First-principles data

compound; space group; case; functional; remark; result
polar o-ZrO2 with 6.25% of the cations replaced by Ga and 1.56% of the O sites left vacant as compensation; -; one Zr30Ga2O63 quasi-random supercell as a single-domain (111) film, equibiaxial strain of +1%, Voigt axes set with 1 on the long axis and 3 on the polarization vector counted from the fluorite structure; r2SCAN+rVV10; not checked against measurements; clamped-film piezoelectric coefficient d33,f along the film normal -1.03 pm/V
TiSi2; Cmcm; O at an interstitial site (O_i), ground-state configuration, O adjacent to 2 Si and 2 Ti, O2 gas as the O reservoir; RPBE on rescaled r2SCAN geometries; not checked against measurements; "heat of solution without zero-point correction -0.23 eV; dissolution energy with r2SCAN zero-point correction -0.18 eV"
HfO2/In-terminated InAs(001); -; "O atom (bonded to 1 Hf at 1.93 Å and 1 In at 2.02 Å with an angle of 128°; at the interface) in a stack"; HSE06; one small model of the interface; O IAO charge (ground state) -0.81 e
clean Co(0001); -; "C atom (in C7H10Pt; bonded to H and 2 C; one of 2 alike) of reacted Pt(MeCp)Me3 (split into C7H10Pt (on Co) and 2 × CH3 (on Co)), coverage 1.19 × 10¹⁴ cm⁻²"; r2SCAN ΔSCF on r2SCAN+rVV10 geometries; "its lab check passed, but had no case like this; other products may be lower"; Fermi-referenced C 1s XPS binding energy calibrated to a single measured peak 283.69 eV
a-HfO2 with a surface OH coverage of 6.7 per nm²; -; "reaction HexSH → C6H13S* + H* (by S-H scission; HexSH = hexanethiol), surface cell area 1.19 nm², p = 10 Pa"; transition-state theory on HSE06-D3(BJ)//r2SCAN+rVV10; "r2SCAN+rVV10 missed its lab check on sticking probabilities; one patch of a glass that a learned potential made; other bonds change too; with estimated vibrations"; base-10 logarithm of the unimolecular rate constant from the adsorbed state in s⁻¹ at 250 °C 9.2
the gas-phase dissociative ionization e⁻ + SnOI → SnO + I⁺ + 2 e⁻; -; -; r2SCAN-D4//ωB97X-D3(BJ); not checked against measurements; thermochemical threshold at 0 K 11.36 eV
4H-SiC; P63mc; Mg on C's site, 4H polytype, quasi-cubic (k) C site, charge +4, Mg relaxed off the site, like an interstitial beside a vacancy, no free-carrier scattering, 1e20 defects/cm³; HSE06 (partly with r2SCAN force constants) + T-matrix and Boltzmann transport; "the same calculation in r2SCAN missed its lab check on dopants that give free carriers; the defect's scattering is probably a little low; from a small supercell, whose images affect the defect strongly; rough, as an atom is too loosely held to be harmonic"; "lattice thermal conductivity perpendicular to the c axis at 300 K 143 W m-1 K-1; κL ∥ c at 300 K 121 W m-1 K-1"
amorphous phase of Mo80O20; -; amorphized by a melt-quench cycle; PBEsol; a learned potential made the glass; density (ρ) 9.46 g/cm3
amorphous InGaZnO4 surface with 6.9 OH nm⁻²; -; etch step *Ga + *OH + HBr(g) → *Ga-Br + H2O(g) (HBr turning OH into H2O, with its Br going to Ga), A = 1.16 nm² per surface cell; r2SCAN+rVV10; "not checked against measurements; no saddle was found; one patch of a glass that a learned potential made; the barrier from the intact adsorbed state is unknown; the surface is metastable, as it has a lower form"; "ETS − EIS 0.00 eV; effective activation energy Ea,eff (largest uphill climb from any state to a later one, desorption included) 0.71 eV"
c-Si; -; Sb–C defect pair (Sb_Si–C_i), charge -1, Cs symmetry, local vibrational mode: the 3rd highest of 3, mostly of atoms other than the defect's C; r2SCAN; -; "harmonic vibrational frequency 528 1/cm; harmonic frequency calculated in the 64-atom host supercell with one k-point 541 1/cm"
Rh(111) with adsorbed SiO; -; -; rev-vdW-DF2; this method missed its lab check; "adsorption energy E_ads (negative = bound) -2.89 eV; energy of formation from H2O(g), SiH4(g) and H2(g) -1.59 eV"
argutite (GeO2); -; Zr-on-Ge substitution (Zr_Ge), charge 0, atom: O with 2 Ge at 1.86 to 1.87 Å and 1 Zr at 2.04 Å, 2.0 Å from the defect; PBEsol ΔSCF on r2SCAN geometries; such values missed their lab check; O 1s core-level binding energy shift from the defect-free crystal -0.34 eV
the gas-phase dissociative electron attachment e⁻ + Zr(OMe)4 → Zr(OMe)3 + OCH3⁻; -; -; B2GP-PLYP-D3(BJ)//ωB97X-D3(BJ); not checked against measurements; thermochemical threshold at 0 K 3.42 eV
AlMe3 adsorbed on bare NiO(100); -; coverage 0.73 per nm², intact; r2SCAN+rVV10; "not checked against measurements; no Hubbard U; counts from the monomer, though the vapour can be largely dimers"; adsorption energy (negative if bound) -2.37 eV
loss of one I atom from adsorbed AlClI3 to the Al/Co-terminated CoAl(110) surface, leaving AlClI2* and I*; -; -; harmonic transition-state theory on r2SCAN+rVV10//rev-vdW-DF2; "the same calculation in rev-vdW-DF2 missed its lab check on barriers; the saddle is mainly another motion than the bond's breaking; the slab's lower magnetic state isn't used"; "log10 of the forward rate coefficient in s⁻¹ at 200 °C 11.7; log10 of the forward rate coefficient in s⁻¹ at 300 °C 11.8; log10 of the forward rate coefficient in s⁻¹ at 400 °C 11.9"
clean Mo(110); -; O atom (bonded to C, and to Mo of the surface) of intact adsorbed W(CO)6, coverage 0.89 × 10¹⁴ cm⁻²; PBEsol ΔSCF on r2SCAN+rVV10 geometries; "its lab check passed, but had no case like this; partly dissociated, with a bond stretched by over 18%"; Fermi-referenced O 1s XPS binding energy calibrated to a single measured peak 531.16 eV
bare (110) face of RuAl; -; Al atom (bonded to 3 Cl, and to 2 Ru and Al of the surface) of intact adsorbed AlCl3, coverage 1.00 × 10¹⁴ cm⁻²; r2SCAN+rVV10; at best metastable, as a reacted form is lower; "d_min(Al–Cl) 2.16 Å; longest Al–Cl bond length 2.19 Å; interatomic distance of the Al-Ru bond (adsorbate to substrate) 2.60 Å; distance from Al to the surface Al atom it is bonded to 2.67 Å; vertical distance above the highest heavy atom of the adsorbate-free surface 2.1 Å"
reaction [Ge(OH)4] + C2H4O3 ⇌ [Ge(C2H2O3)(OH)2(H2O)] + H2O in aqueous solution; -; ligand, in any protonation state: glycolate; ωB97M-V/C-PCM//B3LYP-D4 with no outer waters; not checked against measurements, and ωB97M-V/SMD's mean absolute error on binding constants is 8.1 log units; base-10 logarithm of the equilibrium constant at 25 °C -1.5
NiSi; Pnma; unsupported 1.17-nm-thick nanosheet with (010) faces, made, 7 layers of atoms, upper face decorated with ordered fluorine adatoms at an areal density of 3.5 nm⁻²; PBEsol on rescaled r2SCAN geometries; this method missed its lab check on elements' work functions; mean work function φ (upper and lower surfaces) 5.08 eV
the gas-phase dissociative ionization e⁻ + InH3(C2H4) → InH3 + C2H4⁺ + 2 e⁻; -; -; r2SCAN-D4//ωB97X-D3(BJ); not checked against measurements; thermochemical threshold at 0 K 10.54 eV
α-AlF3(01-12), five-coordinated site; -; ligand transfer F* + GeCl4 → Cl* + GeFCl3, which hands Cl to a top Al atom (originally bonded to 5 F), A = 1.92 nm² per surface cell; transition-state theory on HSE06-D3(BJ)//r2SCAN+rVV10; "r2SCAN+rVV10 missed its lab check on barriers; a lower path may exist; the products lie above the transition state"; "log10 of the rate per vacant site in s⁻¹ for barrier crossing from the gas phase, 1 Torr and 150 °C 1.3; log10 of the rate per vacant site in s⁻¹ for barrier crossing from the gas phase, 1 Torr and 250 °C 1.1; log10 of the rate per vacant site in s⁻¹ for barrier crossing from the gas phase, 1 Torr and 350 °C 1.0; log10 of the kinetic constant in s⁻¹ for the adsorbed molecule passing over the barrier at 150 °C 5.9; log10 of the kinetic constant in s⁻¹ for the adsorbed molecule passing over the barrier at 250 °C 7.1; log10 of the kinetic constant in s⁻¹ for the adsorbed molecule passing over the barrier at 350 °C 7.8"
Au_2 on clean β-Si3N4(0001); -; most stable flat-lying geometry; r2SCAN+rVV10; "the surface is metastable, as it has a lower form; the flat form isn't level"; "shortest Au-Au internuclear distance in the cluster 2.81 Å; d_min to surface N 2.18 Å; net Bader charge of the cluster -0.47 e; Σm_Hirshfeld over the cluster atoms (spin only) 0.0 μB; E_adh (vs. isolated cluster at its as-adsorbed geometry, positive if bound) 4.55 eV"
one F atom replacing one O atom in amorphous In-Ga-Zn oxide (In:Ga:Zn atomic ratio 1:1:4); -; O site originally coordinated by Ga (1.86 Å), Zn (2.06 Å) and In (2.09 Å), EF at the CBM, referenced to ½F2 and ½O2; HISS; "a learned potential made the glass; not checked against measurements; one site in one model; may include the glass's own relaxation; includes a lasting rearrangement of the glass"; defect formation energy E^f[X^q] for q = -1 0.55 eV
amorphous In-Zn-O with In:Zn = 1:5; -; O vacancy (charge +1); HSE06 on r2SCAN geometries; "not checked against measurements; a learned potential made the glass; such forms are almost never the stable ones; most sites may ionize in a larger cell"; "standard deviation σ of the entire electron paramagnetic resonance spectrum due to indium, gallium and hydrogen hyperfine splittings, mean of 11 sites 120.6 mT; narrowest overall EPR linewidth (standard deviation) from In, Ga and H hyperfine interactions across 11 sites 2.6 mT; SD of the complete ESR hyperfine pattern from In, Ga and H (maximum of 11 sites) 425.8 mT; 1σ variation in the total rms hyperfine broadening of the ESR spectrum by In, Ga and H nuclei over 11 sites 146.9 mT"